Simulation summary

| Formula | Case | Functional | min. B-C distance (centre to ligand) [Å] | Largest B–C separation between centre and ligand [Å] | Angle C-B-C [°] | Smallest C-B-allyl angle [degrees] | Largest C-B-allyl angle [degrees] |
|---|---|---|---|---|---|---|---|
| gaseous B(allyl)Me2⁺ | doublet, cation of: (allyl)dimethylborane | ωB97X-D3(BJ) | 1.544 | 3.325 | 131 | 110 | 113 |
| gaseous B(allyl)Me2 | name: (allyl)dimethylborane | ωB97X-D3(BJ) | 1.574 | 3.669 | 121 | 97 | 140 |